Computed values

| compound | space group | case | functional | result |
|---|---|---|---|---|
| potassium barium tantalum oxide KBa3Ta4O12 | Im-3m, cubic | - | r²SCAN | ρ_calc 8.42 g/cm3; energy relative to competing phases 13 meV per atom; atomization energy per atom 6.73 eV per atom; D(EF) 0.20 per eV per atom |
| ScIn(PO4)2 | I-4m2, tetragonal | - | r²SCAN | phonon thermal conductivity κph in the direction where it is highest, from the Boltzmann equation with r2SCAN at 300 K 11.16 W m⁻¹ K⁻¹ |
| VMnCoGa intermetallic | F-43m, cubic | - | r²SCAN | G-modulus 88 GPa; E-modulus 198 GPa |
| Ga4OSe4 | P-3m1, trigonal | - | r²SCAN | B0 22 GPa |
| Be2SeS | P-4m2, tetragonal | temperature: 300, grain: 100 | r²SCAN | κL along c at 300 K (r2SCAN-BTE) 62.09 W m⁻¹ K⁻¹ |
| GaGe2Bi | I-42d | - | r²SCAN+rVV10 | calculated bandgap 0.00 eV |
| trifluorosulfonium tetrafluoroborate | Pnma, orthorhombic | - | HSE06 | calculated bandgap 7.59 eV |
| hafnium nickel oxide Hf3NiO | Cmcm, orthorhombic | - | r²SCAN | ρ_calc 13.14 g/cm3; energy relative to competing phases -4 meV per atom; atomization energy per atom 6.68 eV per atom; D(EF) 0.62 per eV per atom |
| BaBS3 | P1, triclinic | - | r²SCAN+rVV10 | magnetic moment per atom 0.00 μ_B/atom |
| Y2ZrN2F2 | R-3m, rhombohedral | - | r²SCAN+D4 | mean atomic volume 13.4 Å^3/atom |
| barium rhenium osmium boride BaRe2Os4B2 | I4/mmm, tetragonal | gap: HSE06 | Meep, on r²SCAN | mask-induced best-focus difference between two pitches 9.2 nm; photomask dense-line image contrast 92.5 % |
| magnesium beryllium antimonide MgBeSb4 | F222, orthorhombic | - | r²SCAN+rVV10 | magnetic moment per atom 0.00 μ_B/atom |
| CdZnSbAs | P21/c, monoclinic | - | perturbation theory (r²SCAN) | high-frequency dielectric constant used as input to AMSET 20.2 |
| kesterite Cu2ZnGeTe4 | - | - | r²SCAN | mean atomic volume 27.2 Å^3/atom |
| Th3P4 | I-43d | temperature: 300 | Boltzmann equation in r²SCAN | average κL at 300 K (BTE, r2SCAN) 4.46 W m⁻¹ K⁻¹; r2SCAN BTE phonon thermal conductivity κph in the direction of poorest heat conduction at 300 K 4.46 W m⁻¹ K⁻¹; ratio of κL in the most conductive direction to that in the least conductive at 300 K (Boltzmann transport, r²SCAN) 1.00; average relative linewidth ⟨Γ/ω⟩ at 300 K from the r2SCAN phonon Boltzmann equation 1.10 %; coherence fraction κC/(κP + κC) at 300 K from r2SCAN BTE calculations 3.85 % |
| sodium lanthanum indium selenide NaLa3In2Se8 | I-42d, tetragonal | - | r²SCAN | mean atomic volume 28.8 Å^3/atom |